{"formula": "WPtGe2", "sg": "Fm-3m, no. 225", "xc": "PET-MAD-S 1.6 (machine-learned potential)", "bulk modulus [GPa]": 208}